First-principles data

When InGaP2 [P3m1] (+3% biaxial strain in the (0001) plane) is calculated with HSE06, the lattice constant a is 4.122 Å, the lattice constant c is 19.58 Å, the density is 4.262 g/cm³, the mean distance to the nearest neighbour is 2.455 Å, the shortest distance from Ga to its first shell of neighbours is 2.374 Å and the longest distance from Ga to its first shell of neighbours is 2.485 Å.